{"compound": "In₄CdP₄Se", "space_group": "No. 160", "method": "HSE06", "calculated min. direct gap [eV]": 1.25}
{"compound": "Cu₄KAs₂", "space_group": "No. 166", "method": "r2SCAN, from the Fermi surface", "average plasma frequency (r2SCAN) [eV]": 3.95}